1. low-cristobalite SiO₂ (101) facet carrying trimethylsilyloxy groups at 2.4/nm² and OH at 2.4/nm², surface Si atom (bonded to O and 2 C, and to O of the adsorbate; 1.3 Å below the adsorbate-free surface's top heavy atom) beside reacted CO2 (turned into C2H3O2 (with CH3 from the slab, on Si)), 0.61 nm⁻² coverage: r2SCAN ΔSCF on r2SCAN+rVV10 geometries (remark: its lab check passed, but had no case like this; one of several forms of this termination; other products may be lower) Si 2p3/2 BE (vs. E_vac of the adsorbate-free surface, one-point calibration to experiment) 107.09 eV, ΔBE(Si 2p3/2) vs. the substrate peak -0.76 eV, Si 2p3/2 XPS shift due to initial-state effects, measured from the substrate's own peak -0.58 eV, core-hole screening contribution to the Si 2p3/2 BE shift relative to the substrate signal -0.18 eV
2. Si(100)-(2×1), with one OH and one H on each dimer, and every OH on the same side of the row, surface Si atom (bonded to O and 2 Si, and to O of the adsorbate; 1.4 Å below the adsorbate-free surface's top heavy atom) beside reacted hexafluoroacetylacetone (enol) (inserted into a surface Si-Si bond), coverage 0.85 per nm²: HSE06 ΔSCF on r2SCAN+rVV10 geometries (remark: its lab check passed, but had no case like this; other products may be lower) Si 2p3/2 BE (vs. E_vac of the adsorbate-free surface, one-point calibration to experiment) 105.60 eV, ΔBE(Si 2p3/2) vs. the substrate peak 1.92 eV
3. bare (0001) β-Si₃N₄, Si atom (in Cl3Si; bonded to 3 Cl, and to N of the surface) of reacted SiCl4 (split into Cl3Si (on N and Si) and Cl (on Si)), 0.67 nm⁻² coverage: PBEsol ΔSCF on r2SCAN+rVV10 geometries (remark: its lab check passed, but had no case like this; the surface is metastable, as it has a lower form; other products may be lower) Si 2p3/2 BE (vs. E_vac of the adsorbate-free surface, one-point calibration to experiment) 109.04 eV, ΔBE(Si 2p3/2) vs. the substrate peak 2.31 eV